[r²SCAN+rVV10] GaF3(01-12) (5-fold-coordinated site), reaction Ga* + F* + CH4(g) → Ga(CH3)* + HF(g) at a top Ga atom (originally bonded to 5 F), cell area 2.01 nm² (remark: not checked against measurements; a state may be metastable): reaction energy ΔE for taking up the ligand = 1.58 eV
[transition-state theory on HSE06-D3(BJ)//r²SCAN+rVV10] amorphous Si3N4 with 4.3 NH2 and 4.3 NH per nm², dichlorobis(cyclopentadienyl)hafnium adsorbed on a full inhibitor layer of acetic acid (bound by AcOH + NH2* → C2H3O2* + NH3; 4.3 per nm²), less one molecule per cell,, 1.16 nm² cell (remark: not checked against measurements; one patch of a glass that a learned potential made; the slab has a lower form; with estimated vibrations): Arrhenius activation energy of molecular desorption at 250 °C = 1.00 eV, 150 °C rate constant for desorption as the intact molecule, as log10(k/s⁻¹) = 5.7, 250 °C rate constant for desorption as the intact molecule, as log10(k/s⁻¹) = 8.0, 350 °C rate constant for desorption as the intact molecule, as log10(k/s⁻¹) = 9.6
[PBEsol (partly with r²SCAN force constants) + T-matrix and Boltzmann transport] zincblende AsB, point defect Zn_i, defects of charge +2 at 1×10²⁰ cm⁻³, 300 K, single-mode relaxation time approximation, no scattering by free electrons or holes (remark: the same calculation in r2SCAN missed its lab check on dopants that give free carriers): vibrational frequency below which modes carry 50% of the phonon heat flux = 2.0 THz, phonon mean free path (MFP) at which cumulative κ reaches 50% of the total = 660 nm
[r²SCAN ΔSCF on r²SCAN+rVV10 geometries] bare Ru(0001) slab, Si atom (in ClSi; bonded to Cl, and to 3 Ru of the surface) of reacted SiCl2 (split into ClSi (on Ru) and Cl (on Ru)), surface concentration Γ = 0.99 nm⁻² (remark: not checked against measurements; other products may be lower): EB(Si 2p3/2) + Φ(adsorbate-free surface) − EB(Si 2p3/2 of Si bonded to 2 Cl in gas-phase SiCl2) = -4.83 eV, silicon 2p3/2 chemical shift (initial-state part, relative to silicon bonded to 2 Cl in SiCl2 vapour, after adding the work function of the surface without adsorbates) = -0.87 eV, screening contribution ΔE_scr to the Si 2p3/2 XPS shift from Si with 2 Cl nearest neighbours in SiCl2 vapour, after adding the surface's pre-adsorption work function = -3.96 eV